Calculated properties

amorphous phase of In-Ga-Zn-O with 1:3:6 cation stoichiometry, H atom (of a hydroxyl; nearest O at 0.997 and 1.64 Å; its O has Zn at 2.01 Å (which has 4 O), Zn at 2.01 Å (4 O), Ga at 2.03 Å (5 O)) at interstitial H (charge +1; as a hydroxyl; nearest metals Zn at 2.3 Å, Zn at 2.4 Å, Ga at 2.5 Å, Zn at 2.6 Å and Ga at 2.7 Å)
functional: r2SCAN
remark: such values missed their lab check, which had only other elements; a learned potential made the glass
²H NMR quadrupolar coupling parameter C_Q: 0.197 MHz
quadrupole asymmetry parameter η: 0.05

the gas-phase protolysis Ta(CH3)3Cl2 + CH3SH → Ta(CH3S)(CH3)3Cl + HCl
functional: ωB97X-D3(BJ)
entropy change from separated reactants to the transition state on the singlet potential energy surface at 298 K and 1 bar: -170.3 J/(mol K)
zero-point energy correction to the activation enthalpy from separated reactants (singlet pathway): -2.0 kJ/mol

bare Al(111) substrate, ordered monolayer of the phosphonic acid C8H19O3P (R-PO(OH)2 → RPO3H* + ½ H2, R = octyl), surface density 3.63 molecules per nm², 1 in each cell
functional: rev-vdW-DF2
remark: this kind of calculation missed its lab check; such tilts were far too large
off-normal tilt of the molecular chains: 53 degrees

bromellite (beryllium oxide), complex of a vacancy on the beryllium sublattice and indium at the beryllium position, in the energetically most favorable arrangement on its migration route
functional: PBEsol
remark: a rival form or path lies close; not checked against measurements
relaxation volume for q = -1, EF at the VBM: 15.4 Å^3
trace of the relaxation volume tensor for q = -1, EF at the CBM: 7.7 Å^3

initially bare Si(100), with buckled dimers (p(2×2)), then modified (added H: 3.4 per nm²), recoil ejection of H from the surface, kick along the outward normal to the H atom, which has 1 H-Si bond to the surface and is outermost, 1.18 nm² cell at 0 K, one trajectory after a recoil of 3.7 eV
functional: r2SCAN molecular dynamics
strongest attractive force pulling the hydrogen atom back towards the surface: 2.89 eV/Å
outward normal displacement of H at peak force: 0.53 Å
polar angle of the outgoing velocity as the H comes free: 27 degrees
tangential kinetic energy of the hydrogen atom as it breaks free of the surface: 0.05 eV
E_kin of the slab at the instant the ejected H clears the surface: 0.03 eV
Δr_max of the slab atoms as the ejected H comes clear: 0.08 Å

amorphous phase of In-Ga-Zn-O with 3:1:1 cation stoichiometry, In atom (bonded to 5 O; 2.61 Å from the defect) at an O vacancy holding two H (charge +2; as one H on metal and a hydroxyl; the missing O was bonded to 3 In and 1 Zn; nearest metals In at 2.1 Å, In at 2.2 Å, Zn at 2.7 Å, In at 2.7 Å and Zn at 2.9 Å)
functional: r2SCAN
remark: such values missed their lab check, which had only other elements; a learned potential made the glass
¹¹⁵In C_Q: -257 MHz
quadrupole asymmetry parameter η: 0.45

the gas-phase abstraction GaF3 + GeH3 → GaF2 + GeH3F
functional: PW6B95-D3(BJ)//ωB97X-D3(BJ)
remark: the same calculation in ωB97M-V missed its lab check on activation energies
ΔH‡(298 K) relative to separated reactants on the doublet surface: -24.1 kJ/mol

exchange reaction Mo(CH2CHCH2)4(g) + Al(CH3)3(g) → Mo(CH2CHCH2)3(CH3)(g) + Al(CH2CHCH2)(CH3)2(g)
functional: transition-state theory with Eckart tunneling on PW6B95-D3(BJ)//ωB97X-D3(BJ)
remark: not checked against measurements; part of the path wasn't followed, so the barrier may be higher
decadic logarithm of the reaction rate constant in cm³ per molecule per second at 100 °C in the high-pressure limit: -25.6
decadic logarithm of the reaction rate constant in cm³ per molecule per second at 200 °C in the high-pressure limit: -23.3
decadic logarithm of the reaction rate constant in cm³ per molecule per second at 300 °C in the high-pressure limit: -21.7
decadic logarithm of the reaction rate constant in cm³ per molecule per second at 400 °C in the high-pressure limit: -20.5

the product complex of the gas-phase ligand exchange HfI4 + In(CH3)3 → Hf(CH3)I3 + In(CH3)2I, singlet
functional: ωB97M-V//ωB97X-D3(BJ)
remark: not checked against measurements
enthalpy at 298 K with respect to the infinitely separated reactants: -83.7 kJ/mol

GaAlSb2 (space group P-4m2), interstitial Cu, an ordered alloy
functional: HSE06 + a hydrogenic model with r2SCAN's band mass
remark: a lower state may be missing; spin-orbit coupling matters here, and is left out; not converged with the cell's size; less sure for a partly filled d or f shell; this method missed its lab check
(+1/0) level relative to the valence band maximum: 1.08 eV
(+1/0) level's depth below the conduction band minimum: 0.01 eV

CdTe (space group F-43m), Te vacancy at the Te core of the 30° Shockley partial, Burgers vector 1/6⟨112⟩, line along ⟨110⟩, glide plane (111), lowest core structure found, one defect per 18.5 Å of line
functional: r2SCAN
remark: not checked against measurements
(+2/0) transition level above the bulk valence band maximum for the defect in bulk material: 0.78 eV

OH adsorbed on bare RuO2(110), coverage 0.85 per nm², intact
functional: rev-vdW-DF2
length of the shortest adsorbate-to-surface O-Ru bond: 1.92 Å

a free-standing (010) film of 6 cation layers cut from polar orthorhombic (Pca21) ZrO2, polar axis c, with 2 HCl taken up on each face per 27 Å² cell
functional: r2SCAN+rVV10
remark: not checked against measurements; the bare film is only metastable; sensitive to the arrangement of H
ionization energy shift with respect to the bare film (referenced to the bulk band edge, average of both faces): 1.08 eV

HfC (space group Fm-3m), In on C's site, rich limits set by the pure elements or spontaneous vacancies, ignoring other compounds
functional: PBEsol on r2SCAN geometries
remark: not checked against measurements
defect formation energy of dissolved In, Hf-rich chemical potentials, bulk In reference: 5.15 eV
defect formation energy of dissolved In, C-rich chemical potentials, bulk In reference: 6.36 eV

attack of HF in water that splits the In–O bond of the anionic indium silicate model cluster [In(OH)3–OSi(OH)3]⁻, with 3 extra explicit water molecules and 1 M etchant, route where the new group first attaches to the metal
functional: ωB97M-V/C-PCM//B3LYP-D4
remark: this method missed its lab check; includes the metal's uptake of water; the metal may hold too few waters; forms with a further bridge, which can be much lower, were left out
free energy of the In–F bond-forming transition state TS1 relative to the isolated reactants at 25 °C: -19.1 kJ/mol
G_rel of the 2nd TS (2 H transfers, T = 25 °C, zero at isolated reactants): -25.0 kJ/mol
ΔG‡ for In-O bond cleavage via TS3 measured from the separated reactants at 25 °C: -26.6 kJ/mol

(0001)-oriented wurtzite-phase ZnO, surface-hydroxylated to 5.6 bridging OH groups/nm², surface Zn atom (bonded to 5 O, and to Cl of the adsorbate; 1.0 Å below the adsorbate-free surface's top heavy atom) beside intact adsorbed BCl3, θ = 0.92 nm⁻²
functional: PBEsol ΔSCF on r2SCAN+rVV10 geometries
remark: its lab check passed, but had no case like this; the slab has an unscreened polarization field; the slab's own field lowers the top's lines by roughly 0.2 eV against the substrate's; its calibration, in a metal, may not carry over; at best metastable, as a reacted form is lower; a bond of the surface opens
BE(Zn 2p3/2) relative to E_vac of the surface prior to adsorption (single-line experimental calibration): 1023.99 eV